DFT results

formula, space group, functional, bulk modulus B [GPa]
Ag2Rh3Zn, P4/mmm, PET-OMat-S (machine-learned potential), 147